Simulation summary

tetragonal TiIr<sub>4</sub>Zn<sub>2</sub>Ga (#123), V<sub>Ti</sub><sup>0</sup> defect, 32-atom cell, from the pure elements / DFT-r2SCAN / formation energy: 5.35 eV
tetragonal Ti<sub>5</sub>In<sub>2</sub>Sb (#139), V<sub>Sb</sub><sup>0</sup> defect, 32-atom cell, from the pure elements / DFT-PBEsol / formation energy: 4.95 eV
tetragonal Nb<sub>2</sub>CrPt<sub>9</sub> (#123), Cr<sub>Pt</sub><sup>0</sup> defect (site 2 of 4), 24-atom cell, from the pure elements / DFT-r2SCAN / formation energy: 0.78 eV
rhombohedral Y<sub>8</sub>SbAs<sub>3</sub>Te<sub>4</sub> (#166), Sb<sub>Y</sub><sup>0</sup> defect (next to 3 As and 3 Te), 32-atom cell, from the pure elements / r2SCAN+SOC (remark: doubtful: it includes the strain energy of another functional's geometry) / formation energy: 3.82 eV
trigonal Mg<sub>3</sub>Y<sub>3</sub>IrPt<sub>2</sub> (#157), Mg<sub>Y</sub><sup>0</sup> defect, 27-atom cell, from the pure elements / MACE-MPA-0 (machine-learned potential) / formation energy: 0.86 eV
trigonal SrPb<sub>2</sub>Te<sub>3</sub> (#164), Sr<sub>Pb</sub><sup>0</sup> defect, 24-atom cell, from the pure elements / MACE-MPA-0 (machine-learned potential) / formation energy: -2.71 eV
PuRu2 (Fd-3m), neutral Ru-on-Pu antisite, 24-atom cell, Ru-rich / MACE-MPA-0 (machine-learned potential) / formation energy: 1.59 eV
monoclinic Y<sub>2</sub>Sc<sub>3</sub>AlN<sub>6</sub> (#5), V<sub>Y</sub><sup>0</sup> defect (site 1 of 2), 48-atom cell, from the pure elements / mBEEF (remark: doubtful: it includes the strain energy of another functional's geometry) / formation energy: 8.46 eV
La4PtSeS2 (P2/m), neutral S vacancy (site 2 of 2), 32-atom cell, from the pure elements / DFT-HSE06 (remark: doubtful: it includes the strain energy of another functional's geometry) / formation energy: 5.01 eV
trigonal In<sub>4</sub>Ga<sub>2</sub>As<sub>3</sub>Sb<sub>3</sub> (#156), Sb<sub>i</sub><sup>0</sup> defect, 36-atom cell, from the pure elements / mBEEF (remark: doubtful: it includes the strain energy of another functional's geometry) / formation energy: 1.89 eV
rhombohedral Ta<sub>2</sub>Mo<sub>3</sub> (#166), Ta<sub>Mo</sub><sup>0</sup> defect (next to 4 Mo and 4 Ta), 35-atom cell, Ta-rich / WC (remark: doubtful: it includes the strain energy of another functional's geometry) / formation energy: -0.32 eV
tetragonal YOs<sub>2</sub>Si<sub>2</sub> (#139), Os<sub>i</sub><sup>0</sup> defect, 25-atom cell, from the pure elements / WC (remark: doubtful: it includes the strain energy of another functional's geometry) / formation energy: 4.04 eV
monoclinic InAl<sub>2</sub>Sb<sub>3</sub> (#6), Sb<sub>In</sub><sup>0</sup> defect (site 2 of 2), 48-atom cell, from the pure elements / PET-OMat-S (machine-learned potential) / formation energy: 1.21 eV
Ta2V3Ni (R-3m), neutral Ta vacancy, 24-atom cell, from the pure elements / SevenNet-0 (machine-learned potential) / formation energy: 3.51 eV
tetragonal USbTe (#129), V<sub>Sb</sub><sup>0</sup> defect, 24-atom cell, from the pure elements / MACE-MPA-0 (machine-learned potential) / formation energy: 1.28 eV
tetragonal CaLa<sub>4</sub>Se<sub>5</sub> (#87), Ca<sub>i</sub><sup>0</sup> defect, 30-atom cell, from the pure elements / DFT-r2SCAN / formation energy: 3.96 eV
Hf3Rh2NiInAl2 (Cm), neutral Rh vacancy, 27-atom cell, from the pure elements / PET-OMat-S (machine-learned potential) / formation energy: 2.80 eV
trigonal Nb<sub>10</sub>Si<sub>6</sub>C (#162), Nb<sub>i</sub><sup>0</sup> defect, 34-atom cell, from the pure elements / MACE-MPA-0 (machine-learned potential) / formation energy: 4.28 eV
rhombohedral VMoF<sub>6</sub> (#148), Mo<sub>V</sub><sup>0</sup> defect, 32-atom cell, from the pure elements / DFT (LDA) (remark: doubtful: it includes the strain energy of another functional's geometry) / formation energy: 2.56 eV
triclinic MnCr<sub>2</sub>Se<sub>4</sub> (#2), H<sub>i</sub><sup>0</sup> defect, 28-atom cell, from the pure elements / DFT-PBEsol / formation energy: 1.05 eV
monoclinic AsS (#12), F<sub>i</sub><sup>0</sup> defect, 36-atom cell, As-rich / HSE06+D3(BJ) (remark: doubtful: it includes the strain energy of another functional's geometry) / formation energy: -2.14 eV
tetragonal VPtGa (#107), v<sub>Ga</sub><sup>0</sup> defect, 27-atom cell, from the pure elements / BEEF-vdW (remark: doubtful: it includes the strain energy of another functional's geometry) / formation energy: 1.04 eV
orthorhombic SrCu<sub>2</sub>Al<sub>3</sub> (#63), Cu<sub>i</sub><sup>0</sup> defect, 24-atom cell, from the pure elements / DFT-PBEsol / formation energy: 1.50 eV
NbRuGe (P-6m2), neutral Ru-on-Nb antisite, 36-atom cell, from the pure elements / DFT-HSE06 (remark: doubtful: it includes the strain energy of another functional's geometry) / formation energy: 1.14 eV